Simulation summary

[DFT-HSE06] InMoO4 (P21/c): highest Mo on-site moment magnitude within atom-centered spheres = 0.50 μB
[r2SCAN+rVV10 shifted to the HSE06 gap] N2BrCl (C2/c): n(589 nm) at 28° from the a axis = 1.48, index of refraction along b at a wavelength of 589 nm = 1.90, principal index of refraction at λ = 589 nm with vibration direction 33° from c = 2.32
[r2SCAN+U] FrNiAsO4 (R-3): electron band mass = 0.39 mₑ
[DFT-r2SCAN] Ag6Se2F (C2/m): enthalpy of formation = -0.31 eV atom⁻¹
[DFT-r2SCAN] Ca2Pt4Zn3Ge (P-4m2): number of electrons in occupied 4p states per Ge atom = 3.2, Ge 4p-band center vs. EF (occupied states) = -3.96 eV
[DFT-r2SCAN] CaNi5P3 (Cmcm): spectral reflectance R(λ) at 450 nm = 46 %, spectral reflectance R(λ) at 550 nm = 55 %, spectral reflectance R(λ) at 633 nm = 53 %, spectral reflectance R(λ) at 650 nm = 53 %
[DFT-r2SCAN] AuRu2Nb3 (P4/mmm): average imaginary part of the interband relative permittivity (800–2500 nm) = 48
[r2SCAN+rVV10] Ag5NaBr8 (I-4): enthalpy of formation = -0.56 eV atom⁻¹
[DFT-r2SCAN] Mg2BaSi2 (I4/mmm): absorptive part of the interband relative permittivity at 0.5 eV = 7.9, absorptive part of the interband relative permittivity at 0.75 eV = 9.9, absorptive part of the interband relative permittivity at 1 eV = 7.7, absorptive part of the interband relative permittivity at 1.25 eV = 14, absorptive part of the interband relative permittivity at 1.5 eV = 14, absorptive part of the interband relative permittivity at 2 eV = 18
[r2SCAN+rVV10] SmPrCs2Se4 (P2/m): number of electrons in occupied 5p states per Cs atom = 6.0, DOS-weighted average of E − E_VBM over occupied Cs 5p states = -8.10 eV, number of electrons in occupied 5d states per Pr atom = 1.8, number of electrons in occupied 5d states per Sm atom = 1.8, number of electrons in occupied 4p states per Se atom = 4.9, DOS-weighted average of E − E_VBM over occupied Se 4p states = -1.31 eV
[r2SCAN+rVV10] C8H6Br2CuN2 (C2/m): Pugh's ductility index (B/G) = 2.27, longitudinal elastic wave velocity (vl) = 3.58 km s⁻¹, shear wave velocity = 1.89 km s⁻¹, average elastic wave velocity vm = 2.11 km s⁻¹, T_Debye = 278 K, amorphous limit of the lattice thermal conductivity = 0.80 W/(m·K)
[DFT-r2SCAN] FeHf2 (Fd-3m): paramagnetic Curie–Weiss temperature = 281 K